We ran r2SCAN+U on NiV2O6 in C2/m and found that its DOS effective mass md* of the conduction band is 11 m₀, its effective DOS Nc (T = 300 K) is 9.1e+20 cm⁻³, its ΔE to next CB (same spin) is 0.00 eV, its mh is 3.8 m₀, its DOS effective mass m*_DOS (holes) is 6.6 m₀ and its effective valence band density of states (300 K) is 4.3e+20 cm⁻³.

We ran r²SCAN on Zn2In2Ga3 in C2/m and found that its single-crystal elastic constant C44 is 13.6 GPa, its single-crystal elastic constant C55 is 17.2 GPa, its single-crystal elastic constant C66 is 10.7 GPa, its single-crystal elastic constant C15 is 1.1 GPa, its single-crystal elastic constant C25 is 0.3 GPa and its single-crystal elastic constant C35 is 6.3 GPa.

When La2MgCSb in P4/mmm is calculated with r²SCAN, the mean imaginary part of the interband dielectric function from 800 to 2500 nm is 10.

When ZrCoZnIn in F-43m is calculated with r²SCAN, the shear elastic modulus is 49.2 GPa, the Young modulus is 129 GPa, the Poisson's ratio is 0.31, the crystal density is 8.31 g/cm³, the incompressibility K is 113 GPa and the elastic anisotropy index Aᵁ is 1.3.